DFT results

DFT-PBEsol predicts that the point defect Mo_{V} in Hf₃Ti₂VN₆ (P3m1) (1 out of 4) has a DOS near E_F (about ±0.4 eV) of 0.396 states/eV per atom. DFT (r2SCAN) gives the point defect V_{In} (q = 0) (next to 3 As and 1 Sb) in In₃AlAs₃Sb (Pmm2) (calculated in a cell of 32 atoms) a calculated largest E_g near the Fermi energy of 0.276 eV and a calculated energy separation between the highest filled and lowest empty states of 0.000 eV. hybrid DFT (HSE06) predicts that the point defect In_{Sc} (site 2 of 2) in Sc₂AlN₃ (Pmmn) (1 out of 16) (remark: doubtful: it includes the strain energy of another functional's geometry) has a substitution energy E_sub of 5.08 eV. PET-MAD-S 1.6 (machine-learned potential) predicts that Sc₆InGaN₈ (C2) has a bulk modulus of 198 GPa. hybrid DFT (HSE06) predicts that the point defect V_{Ag} (q = 0) (site 1 of 2) in FeAg₂ZnO₄ (P2/m) (calculated in a cell of 32 atoms) has a DOS near E_F (about ±0.4 eV) of 0.147 states/eV per atom, a spin polarisation in the vicinity of the Fermi level of 49.33 %, a total spin magnetic moment of the cell of 9.001 Bohr magnetons and a maximum site-projected spin moment of 3.353 Bohr magnetons. rev-vdW-DF2 gives IrSn₄ (P4/nbm) a DOS near E_F (about ±0.4 eV) of 0.369 states/eV per atom. MS-B86bl predicts that the point defect Bi_{Sc} (q = 0) in ScBi₃S₆ (P2₁/m) (relative to the pure elements, supercell of 40 atoms) (remark: doubtful: it includes the strain energy of another functional's geometry) has an E_form of 3.89 eV. r²SCAN+D3(BJ) gives the point defect Bi_{Se} (site 1 of 6) in MgCd₂Se₃ (P1) (1 out of 12) (remark: doubtful: it includes the strain energy of another functional's geometry) a substitution energy E_sub of 3.33 eV. r²SCAN+D3(BJ) gives the point defect Se_{Te} (q = 0) (next to 3 Pt) in ZrPt₂Se₄Te₂ (P3m1) (relative to the pure elements, supercell of 36 atoms) an E_form of -0.09 eV. hybrid DFT (HSE06) predicts that the point defect V_{Sc} (q = 0) (14-fold site) in Sc₉Al₃N₂ (P3̄m1) (relative to the pure elements, supercell of 28 atoms) (remark: doubtful: it includes the strain energy of another functional's geometry) has an E_form of 2.32 eV. hybrid DFT (HSE06) gives the point defect V_{In} (q = 0) in NbPt₆In (P4/mmm) (calculated in a cell of 32 atoms) a DOS near E_F (about ±0.4 eV) of 0.379 states/eV per atom. SCAN+rVV10 predicts that HfZrIr₆Ge₈ (Cm) (remark: doubtful: it includes the strain energy of another functional's geometry) has a ΔE_f of -0.45 eV/atom.